Compound, Space group, Case, Functional, Remark, Result
ScSi3N5, P21/m, -, r2SCAN, -, density ρ 3.23 g/cm^3; decomposition energy ΔEd (compound minus competing phases) 72 meV per atom; cohesion energy 6.07 eV per atom
Ba4Bi2O9(201) surface, P2_1/c, -, r2SCAN, -, surface energy σ 0.68 J m-2
VNiC, P4_2/mmc, -, r2SCAN, -, formation enthalpy -0.09 eV per atom
LaMoN3, C2/c, -, r2SCAN, -, density ρ 5.63 g/cm^3; decomposition energy ΔEd (compound minus competing phases) -10 meV per atom; cohesion energy 5.89 eV per atom
CdFeO3, Pnma, -, r2SCAN, the magnetic order is undecided, "maximum local magnetic moment 3.19 μ_B; volume magnetization μ0M 0.00 T; abs((N_↑ − N_↓)/(N_↑ + N_↓)) at EF 0.00 %; lowest energy among non-FM spin configurations, referenced to FM -1 meV per magnetic atom"
CaAs2O6, P-31m, -, r²SCAN+rVV10, -, volume 11.4 Å³/atom
Ta27Os16C26, P-3, no spin, r2SCAN, -, density ρ 16.52 g/cm^3; cohesion energy 8.34 eV per atom; total DOS at the Fermi energy 0.407 per eV per atom
GeNbO4, C2/m, -, r2SCAN, -, volume 10.5 Å³/atom
LaCoHf2N4, Immm, -, r2SCAN, -, density ρ 10.42 g/cm^3; decomposition energy ΔEd (compound minus competing phases) -22 meV per atom; cohesion energy 6.64 eV per atom; total DOS at the Fermi energy 0.02 per eV per atom
CoInGaO4, R3m, -, r²SCAN+U, -, stabilisation energy of spiral magnetic order with respect to the lowest-energy collinear order 3.0 meV per magnetic atom; magnitude of the spin-spiral wave vector q 360 ° per nm; spin-spiral wavelength λ 10 Å; angle away from parallel or antiparallel alignment for the spiral's nearest rotating spins 60 deg
Pt2NiIn, Cmcm, -, r2SCAN, -, volume 15.3 Å³/atom
Tl8PbSnTe6, I4/m, -, HSE06, without spin-orbit coupling, calculated band-gap energy 0.31 eV
RuVF6, P-1, -, r²SCAN+U, -, volume 12.3 Å³/atom
SbTe2IO12, P-1, -, r²SCAN+rVV10, -, density ρ 6.33 g/cm^3; decomposition energy ΔEd (compound minus competing phases) 20 meV per atom; cohesion energy 3.60 eV per atom
Al2Hf3N5, R3m, -, r2SCAN, -, volume 11.3 Å³/atom
Ga3AlO3, P6_3/mmc, -, r2SCAN, -, magnetic moment 0.00 μB per atom